Simulation summary

Q: What does DFT-r2SCAN give for tetragonal Li$_{2}$PbGeO$_{4}$ (No. 121)?
A: The lattice thermal conductivity along a at 300 K by the Boltzmann equation in r2SCAN is 2.71 W/(m K), the lattice thermal conductivity along b at 300 K by the Boltzmann equation in r2SCAN is 2.71 W/(m K), the lattice thermal conductivity along c at 300 K by the Boltzmann equation in r2SCAN is 1.92 W/(m K), the free path beyond which half of the heat is carried at 300 K by the Boltzmann equation in r2SCAN is 4.3 nm, the mean lattice thermal conductivity with one isotope of each element at 300 K by the Boltzmann equation in r2SCAN is 2.46 W/(m K) and the share of the heat-carrying phonons' scattering that is by four-phonon collisions at 300 K by the Boltzmann equation in r2SCAN is 13.0 %.

Task: estimate the DFT-HSE06 result for monoclinic Ca$_{2}$Ge$_{3}$O$_{8}$ (No. 12).
Answer: calculated band gap 5.12 eV

Q: What does DD-r2SCANH with spin-orbit coupling give for triclinic Cu$_{2}$ZnSiSeS$_{3}$ (No. 1)?
A: The excess of the least direct gap over the band gap by DD-r2SCANH is 0.00 eV.

Task: estimate the DFT-r2SCAN result for WMn2B4 (Immm) (remark: with spin-orbit coupling).
Answer: energy above competing phases 43 meV/atom

Q: What does DFT-r2SCAN give for tetragonal Mn$_{5}$Sn$_{7}$ (No. 107)?
A: The formation energy is 0.04 eV per atom.

Task: estimate the DFT-r2SCAN result for tetragonal AgCu$_{2}$SbSe$_{4}$ (No. 121).
Answer: density 5.78 g/cm³, energy above competing phases 15 meV/atom and cohesive energy 3.12 eV/atom

Task: estimate the DFT-r2SCAN result for monoclinic Y$_{4}$Ni$_{2}$InSi$_{4}$ (No. 12).
Answer: formation energy -0.85 eV per atom

Q: What does HSE06+D3 give for rhombohedral BiSbSeBr (No. 166)?
A: The share of the heat-carrying phonons' scattering that is by four-phonon collisions at 300 K by the Boltzmann equation in HSE06 is 13.2 % and the free path beyond which half of the heat is carried at 300 K by the Boltzmann equation in HSE06 is 15.7 nm.

Q: What does DFT-r2SCAN give for Zn2Si3O8 (P4332)?
A: The shear modulus is 86 GPa and the Young's modulus is 225 GPa.

Task: estimate the DFT-HSE06 result for monoclinic Ca$_{6}$SeS$_{5}$ (No. 12).
Answer: formation energy -2.30 eV per atom

Q: What does Boltzmann equation in r2SCAN, with Te's mass set to 31 give for stannite-type Cu$_{2}$ZnSiTe$_{4}$ (temperature: 300, grain: 1, mass of: Te, mass: 31.0)?
A: The share of the lattice thermal conductivity that is tunnelling between modes at 300 K by the Boltzmann equation in r2SCAN, with one element's mass changed is 1.11 %, the share of the heat-carrying phonons' scattering that is by four-phonon collisions at 300 K by the Boltzmann equation in r2SCAN, with one element's mass changed is 17.1 %, the free path beyond which half of the heat is carried at 300 K by the Boltzmann equation in r2SCAN, with one element's mass changed is 237.3 nm, the lattice thermal conductivity along a at 300 K by the Boltzmann equation in r2SCAN, with one element's mass changed is 10.87 W/(m K), the lattice thermal conductivity along b at 300 K by the Boltzmann equation in r2SCAN, with one element's mass changed is 10.87 W/(m K) and the lattice thermal conductivity along c at 300 K by the Boltzmann equation in r2SCAN, with one element's mass changed is 8.87 W/(m K).

Q: What does DFT-r2SCAN give for cubic Co$_{7}$NiSi$_{16}$ (No. 225)?
A: The volume is 12.5 Å³ per atom.

Task: estimate the GW (G0W0 from r2SCAN) result for hexagonal actinium mononitride (No. 186) (start: r²SCAN).
Answer: calculated band gap 0.96 eV

Task: estimate the DFT-r2SCAN result for the (103) facet of tetragonal Ag$_{2}$CdGeSe$_{4}$ (No. 82).
Answer: surface energy 0.40 J/m²

Task: estimate the DFT-r2SCAN result for orthorhombic Sc$_{5}$MgZn$_{6}$ (No. 71).
Answer: shear modulus 47 GPa and Young's modulus 118 GPa

Task: estimate the MPB, on r2SCAN with the gap of HSE06 result for cubic CsPaO$_{3}$ (No. 221).
Answer: least pitch of two waveguides at 450 nm 775 nm

Task: estimate the DFT-r2SCAN result for tetragonal LuCu$_{2}$O$_{4}$ (No. 88).
Answer: net magnetic moment 0.00 μB per atom

Q: What does HISS give for tetragonal Ga$_{2}$CS (No. 122)?
A: The calculated band gap by HISS is 2.90 eV and the calculated excess of the least direct gap over the band gap by HISS is 0.00 eV.

Q: What does DFT-r2SCAN give for hexagonal yttrium heptatantalate (No. 188)?
A: The formation energy is -3.20 eV per atom.

Q: What does DFT-r2SCAN give for Sr5Al6 (P-6m2)?
A: The shear modulus is 22 GPa and the Young's modulus is 55 GPa.

Q: What does DFT-r2SCAN give for C5A3 (C5A3)?
A: The bulk modulus is 112 GPa.

Task: estimate the r2SCAN+rVV10 result for Ag4Au4Sn (I4/mmm).
Answer: bulk modulus 125 GPa

Task: estimate the DFT-r2SCAN result for delafossite copper indium oxide (No. 166).
Answer: lattice thermal conductivity along a at 300 K by the Boltzmann equation in r2SCAN 26.49 W/(m K), lattice thermal conductivity along b at 300 K by the Boltzmann equation in r2SCAN 26.49 W/(m K), lattice thermal conductivity along c at 300 K by the Boltzmann equation in r2SCAN 37.31 W/(m K), free path beyond which half of the heat is carried at 300 K by the Boltzmann equation in r2SCAN 150.5 nm, mean lattice thermal conductivity with one isotope of each element at 300 K by the Boltzmann equation in r2SCAN 30.86 W/(m K) and share of the heat-carrying phonons' scattering that is by four-phonon collisions at 300 K by the Boltzmann equation in r2SCAN 9.6 %

Q: What does DFT-r2SCAN give for the (10$\bar{1}$0) facet of hexagonal Ti$_{5}$CuBi$_{3}$ (No. 193)?
A: The surface energy is 0.96 J/m².